formula	case	theory	remark	bonded Hf–O distance [angstrom]	smallest bond length d(Hf–Cl) [angstrom]	longest Hf-Cl bond distance [angstrom]	minimum Hf–O bond distance to the substrate [angstrom]	maximum bond length r_max(Hf–O_surf) [angstrom]	height z (z = 0 at the top heavy atom of the adsorbate-free surface) [angstrom]
a-InGaZnO4 with OH coverage of 6.9 nm⁻²	Hf atom (in Cl2HHfO; bonded to O and 2 Cl, and to 3 O of the surface) of the adsorbed product of the step O-HfCl3* + H2O → O-HfCl2(OH)* + HCl (earlier: HfCl4 binds at O-H and loses Cl as HCl), areal coverage of 0.86 per square nanometer	r2SCAN+rVV10	one small patch, and a learned potential made the glass; the surface is metastable, as it has a lower form; the product may have lower forms	2.12	2.40	2.49	1.96	2.26	0.3